{"formula": "Mg4Ag3Ga4", "sg": "C2/m", "xc": "r²SCAN", "Ag 4d electron count per atom (filled states)": 9.8, "Ag 4d-band center vs. E_F (occupied states) [eV]": -5.63, "Ga 4s electron count per atom (filled states)": 1.4, "Ga 4s-band center vs. E_F (occupied states) [eV]": -6.55, "Ga 4p electron count per atom (filled states)": 2.9, "Ga 4p-band center vs. E_F (occupied states) [eV]": -3.33}